DFT results

PET-OMat-S (machine-learned potential) gives Sr3AlIn2 (P4/mmm) a lowest optical phonon at the zone centre (negative if imaginary) of 57.71 cm⁻¹. PET-OMAD-S (machine-learned potential) gives SSe3Sn2 (Fmm2, orthorhombic) (keeping the Pb2Se3S lattice) a lowest optical phonon at the zone centre (negative if imaginary) of -87.27 cm⁻¹. DFT-r2SCAN gives GeIn2S (R-3m, rhombohedral) a lowest optical phonon at the zone centre (negative if imaginary) of 82.49 cm⁻¹. DFT (LDA) predicts that Al3As2CuSe2 (P-4m2, tetragonal) has a lowest optical phonon at the zone centre (negative if imaginary) of 57.83 cm⁻¹.